{"formula": "hydroxylated bixbyite In2O3(111), with 3.4 bridging OH per nm²", "case": "band of the symmetric C-H stretch of CH3 bonded to Si (3 modes per cell) at the reacting site after the step O-H* + SiMe3(NMe2) → O-SiMe3* + HNMe2, 1.8 nm² cell", "xc": "PBEsol", "remark": "the product may have lower forms", "d_avg of the bonds involved in the stretching mode [Å]": 1.106}
{"formula": "Si", "case": "nearest-neighbor Hᵢ–Oᵢ pair, global-minimum configuration found for each charge state", "xc": "HSE06", "algebraically smallest eigenvalue of P_ij, the elastic dipole tensor, in the -1 charge state with E_F at the valence-band edge (positive if the crystal expands) [eV]": 4.2, "middle of the three eigenvalues of the elastic dipole P, charge state q = -1, Fermi level pinned at the VBM, P > 0 for expansion [eV]": 4.2, "elastic dipole tensor, max. principal value (q = -1, E_F at VBM, > 0 for expansion) [eV]": 13.2}
{"formula": "amorphous InGaZnO₄ cooled from the melt at 270 K/ps", "case": "O atom (bonded to 2 Ga and 2 Zn; 3.08 Å from the defect) at an O vacancy holding two H (charge +2; as one H on metal and a hydroxyl; the missing O was bonded to 3 Zn; nearest metals Zn at 1.8 Å, Zn at 2.2 Å, Zn at 2.5 Å, Zn at 3.2 Å and In at 3.7 Å)", "xc": "HSE06 on r²SCAN geometries", "remark": "such values missed their lab check; a learned potential made the glass", "oxygen-17 quadrupolar coupling C_Q [MHz]": -3.08}
{"formula": "hydroxylated α-cristobalite SiO₂(101) (single silanols, 4.9 OH/nm²)", "case": "B atom (in B2H5; bonded to 4 H and B) of the adsorbed product of the step O-H* + B2H6 → O-B2H5* + H2, adsorbed at an areal density of 0.61/nm²", "xc": "r²SCAN ΔSCF on r²SCAN+rVV10 geometries", "remark": "not checked against measurements; the product may have lower forms", "ΔE_B(B 1s) relative to B coordinated by 4 H and one B in B₂H₆ gas [eV]": -1.25, "ΔBE_initial-state(B 1s) vs. B bonded to 4 H and B in B₂H₆(g) [eV]": -0.19, "final-state contribution to the B 1s core-level shift relative to B bonded to 4 H and B in gas-phase B₂H₆ [eV]": -1.06}
{"formula": "isolated Be⁰–Pb⁰ atom pair", "case": "energies in the center-of-mass system, collision at zero impact parameter, lowest state found", "xc": "scalar-relativistic r²SCAN", "remark": "not checked against measurements", "minimum interatomic separation R_min in a collision at 300 eV [Å]": 0.622, "minimum interatomic separation R_min in a collision at 1000 eV [Å]": 0.4065, "minimum interatomic separation R_min in a collision at 3000 eV [Å]": 0.2597}
{"formula": "gaseous NFCl2⁻", "case": "doublet, in loosely held pieces, anion of: dichlorofluoroamine", "xc": "ωB97X-D3(BJ)", "E_ZPE [eV]": 0.151}
{"formula": "amorphous In-Ga-O with In:Ga = 1:5", "case": "O atom (bonded to 3 Ga; 2.88 Å from the defect) at interstitial H (charge +1; as a hydroxyl; nearest metals Ga at 2.4 Å, Ga at 2.5 Å, In at 2.7 Å, Ga at 2.8 Å and Ga at 3.0 Å)", "xc": "r2SCAN", "remark": "such values missed their lab check; a learned potential made the glass", "oxygen-17 quadrupolar coupling C_Q [MHz]": 7.13, "EFG asymmetry parameter η": 0.24}
{"formula": "cubic GaAs", "sg": "F4̄3m", "case": "C_Ga at the As core of the 30° Shockley partial dislocation, Burgers vector 1/6⟨112⟩, line along ⟨110⟩, glide plane (111), core structure: glide set, with its core atoms paired along the line, one defect per 16.0 Å of line", "xc": "r2SCAN", "nearest-neighbour distance of C in the bulk, charge state +1 [Å]": 2.11, "Löwdin atomic charge on C in the bulk (q = +1) [e]": -0.46}